Formula, Space group, Theory, Thermal pressure coefficient at 300 K (PBEsol) [MPa/K]
Sc3Pt3BeSi2, "P-62m, No. 189", PBEsol, 4.16
Y5Pt2In4, "Pbam, No. 55", PBEsol, 2.74
AgScTi2Te6, "P-31m, No. 162", PBEsol, 2.24
cinnabar mercury telluride, "P3121, No. 152", PBEsol, 2.14
BaIn2O4, "P21/m, No. 11", PBEsol, 2.75
KLiMg2H6, "P-31m, No. 162", PBEsol, 1.29
CsWSbO6, "Ima2, No. 46", PBEsol, 1.57
Ti4VSi3, "I4/mcm, No. 140", PBEsol, 3.66
lithium aluminate, "I-42d, No. 122", PBEsol, 2.81
RhCd, "Pm-3m, No. 221", PBEsol, 5.76
calcium metaborate, "C2/c, No. 15", PBEsol, 2.24
sodium triborate, "Cc, No. 9", PBEsol, 0.90
Sc2Pt5Be2Al, "P4/mbm, No. 127", PBEsol, 4.91
MAX-phase V2GaC, -, PBEsol, 4.01
BaAg2GeS4, "I-42m, No. 121", PBEsol, 1.64
KCu4Se4, "Cmmm, No. 65", PBEsol, 1.46